DFT results

formula  space group  theory  volume [Å³ per atom]
Ba4MgAl  P4/mmm, #123  DFT-PBEsol  44